Computed values

Cu3AgCd2Ge2S4Se4 (C2) by PBEsol+D3 (remark: doubtful: it includes the strain energy of another functional's geometry) => excess enthalpy over a mechanical mixture of Fmm2 Cu2CdGeS2Se2 and Fmm2 Ag2CdGeS2Se2 -0.970 meV atom⁻¹
La3Ni4Ga2 (C2/m) by r2SCAN meta-GGA => formation energy -0.49 eV atom⁻¹
Mg4LaY (F-43m), Ag substituting for Mg, 1 in 32 by HSE06 hybrid DFT => density of states within about 0.4 eV of the Fermi energy 0.787 states/eV per atom
(010)-oriented YbFeGe surface (C2/m), film thickness 8.2 Å by r2SCAN meta-GGA => density of states within about 0.2 eV of the Fermi energy 1.838 states/eV per atom, spin polarization near E_F -43.46 %, maximum local spin moment 2.834 μ_B
MgAg8Sn2 (C2/m) by SevenNet-l3i5 (machine-learned potential) => atomic volume 19.3 A^3/atom
Ta4TiC5 (Immm), (010) surface, 8.8 Å film by GAM (remark: doubtful: it includes the strain energy of another functional's geometry) => specific surface energy 1.19 J/m^2
SrIr2Si2 (I4/mmm), (100) surface, 12.3 Å film by DFT-LDA => density of states within about 0.2 eV of the Fermi energy 0.487 states/eV per atom
(110)-oriented MnCo3Ga4 surface (P4/mmm), film thickness 7.9 Å by DFT (PBEsol) => specific surface energy 1.79 J/m^2
Ta3Pd2 (I4/mmm) by r2SCAN meta-GGA => unit-cell parameter a 3.285 angstrom, lattice parameter c 15.47 angstrom
Cu2HfSe3 (P2_1/m), neutral vacant selenium site (VSe) (next to 3 Cu and 1 Hf), 24-atom supercell by r2SCAN+D3(BJ)-ATM => calculated largest eigenvalue gap in the neighborhood of the Fermi level 0.853 eV, calculated occupied-unoccupied gap 0.853 eV
ZrPt7Si2 (I4/mmm), (100) surface, 7.9 Å film by optB88-vdW => work function φ 5.24 eV
Mg2CdHgTe4 (P3m1), (11-20) surface, 4.6 Å film by vdW-DF2 => valence band maximum below the vacuum level 5.60 eV
(110)-oriented NbW5Mo4 surface (P4/mmm), film thickness 8.9 Å by MACE-MPA-0 (machine-learned potential) => specific surface energy 3.03 J/m^2
ZrSnS2Se2 (C2/m), Cl substituting for Se (next to 1 Sn and 2 Zr), 1 in 8 by MACE-MPA-0+D3(BJ) (machine-learned potential) => energy of substitution -1.39 eV
Ba3ZrTi2O9 (P-3m1), neutral interstitial fluorine atom (F_i), 30-atom cell, μ_i = μ_i(pure element) by DFT (PBEsol) => ΔE_f 1.88 eV
(10-10)-oriented Co5Pd surface (P-3m1), film thickness 6.6 Å by r2SCAN meta-GGA => avg. NN distance r_NN 2.411 angstrom, slab thickness d between the centres of the outermost atoms 5.507 angstrom, shortest interatomic contact 2.365 angstrom
Ca4Bi2AsPO12 (Cm) by HSE06 hybrid DFT => calculated VBM–CBM gap 4.63 eV
(100)-oriented Y3Pd surface (Pnma), film thickness 3.5 Å by mBEEF => work function φ 2.71 eV
Cd2InAl3O8 (Cm), silver substitutional on cadmium (AgCd) (site 2 of 2), 1 out of 4 by DFT (PBEsol) => net μ_spin per cell 1 μ_B, maximum local spin moment 0.286 μ_B
ScS (P6_3/mmc), titanium substitutional on scandium (TiSc), 1 out of 18 by DFT (PBEsol) => unit-cell parameter a 3.529 angstrom, lattice parameter c 6.373 angstrom, mean dopant–neighbour distance over the 6 closest atoms 2.540 angstrom, change in cell volume per atom -1.021 %
PdAu3Al (C2/m), neutral antisite palladium on the gold sublattice (PdAu) (next to 1 Al, 7 Au and 4 Pd), 30-atom cell, μ_i = μ_i(pure element) by r2SCAN+SOC (remark: doubtful: it includes the strain energy of another functional's geometry) => ΔE_f -0.29 eV
Mn4Ir7Ge6 (Im-3m), iron substitutional on manganese (FeMn), 1 out of 8 by r2SCAN+rVV10 (remark: not the ground state; doubtful: it includes the strain energy of another functional's geometry) => energy of substitution 1.37 eV
La2Rh3Ge (R-3m), arsenic substitutional on germanium (AsGe), 1 out of 4 by DFT (PBEsol) => density of states within about 0.4 eV of the Fermi energy 0.545 states/eV per atom
CaAu10Cu2 (P-1), neutral interstitial nitrogen atom (N_i), 26-atom supercell by r2SCAN+SOC => density of states within about 0.4 eV of the Fermi energy 0.302 states/eV per atom